[ωB97X-D3(BJ)] gaseous SnH3(CF3)⁻, doublet, anion of: trihydrido(trifluoromethyl)tin: largest H–Sn–H bond angle = 103 °
[ωB97X-D3(BJ)] gaseous SnH3Et⁻, doublet, anion of: ethyltrihydridotin (remark: the ion is at best metastable): largest H–Sn–H bond angle = 165 °
[ωB97X-D3(BJ)] gaseous SnH3(tBu)⁻, doublet, anion of: (tert-butyl)trihydridotin (remark: the ion is at best metastable): largest H–Sn–H bond angle = 101 °
[ωB97X-D3(BJ)] gaseous SnH3F⁻, doublet, anion of: fluorotrihydridotin: largest H–Sn–H bond angle = 104 °